isotropic Eliashberg theory in r2SCAN gives rhombohedral Zr2MoTc3 in R-3m, rhombohedral a r2SCAN superconducting transition temperature from isotropic Eliashberg theory of 8.3 K.
isotropic Eliashberg theory in r2SCAN predicts that Ba2Sr2Sn3Si in Imm2 has a r2SCAN superconducting transition temperature from isotropic Eliashberg theory of 0.0 K.